Within r2SCAN, CoPt2Zn (P4/mmm) is found to have a magnetic moment of 0.00 μB per atom.
TiRuO4 (P2_1/c) was studied in r2SCAN+U, where its magnetic moment equals 0.00 μB per atom.